* WNbC2 in P-6m2: DFT-r2SCAN resistivity times mean free path, ρλ (in the basal plane) 8.372 10⁻¹⁶ Ω m², resistivity times mean free path, ρλ (along c) 30.21 10⁻¹⁶ Ω m²
* α-GeTe in R3m, rhombohedral, biaxial ε_∥ = +1.5%, (0001) plane: DFT (LDA) calculated band gap 0.59 eV [expt.: unstrained GeTe (R3m): optical gap 0.8 eV (crystalline, approximate absorption edge, probably Burstein-shifted above the true gap)]